Computed values

Compound	Space group	Case	Method	Remark	Result
monoclinic hafnium oxide	-	silver interstitial, q = +3	r2SCAN	such values missed their lab check	mean initial-state O 1s binding energy shift of 4 atoms at 2.0 Å from the defect centre, relative to the pristine crystal 2.08 eV; mean initial-state O 1s binding energy shift of 2 atoms at 2.7 Å from the defect centre, relative to the pristine crystal 0.66 eV; mean initial-state O 1s binding energy shift of 2 atoms at 3.1 Å from the defect centre, relative to the pristine crystal 0.67 eV; initial-state O 1s core-level binding energy shift relative to the pristine crystal for an atom 3.4 Å from the defect center 0.60 eV; mean initial-state O 1s binding energy shift of 2 atoms at 4.2 Å from the defect centre, relative to the pristine crystal 0.83 eV
bixbyite indium oxide	Ia-3	hafnium atom occupying an indium lattice site paired with interstitial oxygen, charge state -1, at the In site coordinated by 6 O at 2.13–2.23 Å	r2SCAN	such values missed their lab check	initial-state O 1s core-level binding energy shift relative to the pristine crystal for an atom 3.2 Å from the defect center -0.54 eV; initial-state O 1s core-level binding energy shift relative to the pristine crystal for an atom 3.3 Å from the defect center -0.44 eV; initial-state O 1s ΔBE referenced to the defect-free host (1 atom, distance to defect center 3.4 Å, algebraic minimum over 2 nonequivalent sites at that distance) -0.88 eV; initial-state chemical shift of the oxygen 1s binding energy, referenced to the perfect lattice, for the atom with the higher value of 2 distinct kinds lying 3.4 Å from the centre of the defect -0.57 eV; initial-state O 1s core-level binding energy shift relative to the pristine crystal for an atom 3.6 Å from the defect center -0.25 eV
α-quartz silica	P3221	sulfur atom occupying an oxygen lattice site paired with interstitial oxygen, q = -2	r2SCAN	such values missed their lab check	mean initial-state O 1s binding energy shift of 2 atoms at 1.5 Å from the defect centre, relative to the pristine crystal -1.95 eV; initial-state O 1s core-level binding energy shift relative to the pristine crystal for an atom 1.7 Å from the defect center -1.78 eV; initial-state O 1s core-level binding energy shift relative to the pristine crystal for an atom 2.3 Å from the defect center -3.07 eV; initial-state O 1s core-level binding energy shift relative to the pristine crystal for an atom 3.4 Å from the defect center -1.46 eV; initial-state O 1s core-level binding energy shift relative to the pristine crystal for an atom 3.6 Å from the defect center -1.60 eV; initial-state O 1s core-level binding energy shift relative to the pristine crystal for an atom 4.0 Å from the defect center -2.27 eV
InGaZnO4	P2/m	Rh on Ga's site, Ga and Zn ordered in rows, charge +2	r2SCAN	such values missed their lab check	initial-state O 1s core-level binding energy shift relative to the pristine crystal for an atom 1.8 Å from the defect center 2.58 eV; mean initial-state O 1s binding energy shift of 2 atoms at 1.9 Å from the defect centre, relative to the pristine crystal 2.17 eV; initial-state O 1s core-level binding energy shift relative to the pristine crystal for an atom 2.0 Å from the defect center 1.25 eV; initial-state O 1s core-level binding energy shift relative to the pristine crystal for an atom 2.1 Å from the defect center 1.64 eV
beta-gallium oxide	C2/m	fluorine atom occupying an oxygen lattice site paired with an oxygen-site vacancy, charge state +1, at the O site coordinated by 3 Ga at 1.84–1.94 Å	r2SCAN	such values missed their lab check	mean initial-state O 1s binding energy shift from the pristine crystal for 2 atoms at 3.7 Å from the defect centre, 2nd highest in value of 4 inequivalent sets there 0.53 eV; initial-state O 1s BE shift vs. pristine bulk (one atom at 3.7 Å from the defect center, highest-valued of 4 distinct environments there) 0.58 eV; initial-state O 1s core-level binding energy shift relative to the pristine crystal for an atom 4.3 Å from the defect center 0.37 eV
alpha-alumina	-	germanium atom occupying an aluminum lattice site, q = +1	r2SCAN	such values missed their lab check	mean initial-state O 1s binding energy shift of 3 atoms at 1.8 Å from the defect centre, relative to the pristine crystal 1.17 eV; mean initial-state O 1s binding energy shift of 3 atoms at 2.0 Å from the defect centre, relative to the pristine crystal 0.99 eV; mean initial-state O 1s binding energy shift of 3 atoms at 3.2 Å from the defect centre, relative to the pristine crystal 0.40 eV
m-zirconia	-	carbon atom occupying an oxygen lattice site paired with a silicon atom occupying a zirconium lattice site, charge state -2, at the O site coordinated by 4 Zr at 2.15–2.27 Å	r2SCAN	such values missed their lab check	initial-state O 1s core-level binding energy shift relative to the pristine crystal for an atom 2.0 Å from the defect center -0.17 eV; initial-state O 1s core-level binding energy shift relative to the pristine crystal for an atom 2.2 Å from the defect center 0.02 eV; initial-state O 1s core-level binding energy shift relative to the pristine crystal for an atom 2.5 Å from the defect center 0.05 eV; initial-state O 1s core-level binding energy shift relative to the pristine crystal for an atom 2.7 Å from the defect center -0.93 eV; initial-state O 1s core-level binding energy shift relative to the pristine crystal for an atom 2.8 Å from the defect center -0.94 eV; initial-state O 1s ΔBE referenced to the defect-free host (1 atom, distance to defect center 3.2 Å, algebraic minimum over 2 nonequivalent sites at that distance) -0.91 eV
ZnO (zinc oxide)	-	sodium atom occupying a zinc lattice site paired with a sulfur atom occupying an oxygen lattice site, q = +3	r2SCAN	such values missed their lab check	mean initial-state O 1s binding energy shift of 2 atoms at 1.5 Å from the defect centre, relative to the pristine crystal 2.54 eV; initial-state O 1s core-level binding energy shift relative to the pristine crystal for an atom 2.5 Å from the defect center 0.08 eV; initial-state O 1s core-level binding energy shift relative to the pristine crystal for an atom 3.3 Å from the defect center 0.82 eV; initial-state O 1s core-level binding energy shift relative to the pristine crystal for an atom 4.0 Å from the defect center 1.64 eV; mean initial-state O 1s binding energy shift of 2 atoms at 4.1 Å from the defect centre, relative to the pristine crystal 1.33 eV